Task: estimate the r²SCAN+U result for sodium tungsten fluoride (Na3WF8) in #15.
Answer: average spin moment m_s per W site including the moments it induces 1 μB

Task: estimate the r²SCAN result for Ca4Cu3Ag in Pmm2.
Answer: shear modulus μ 19.1 GPa, tensile modulus 49.4 GPa, lateral contraction ratio ν 0.29, theoretical density 3.89 g cm⁻³, bulk modulus B 39.5 GPa and universal anisotropy factor A_U 0.31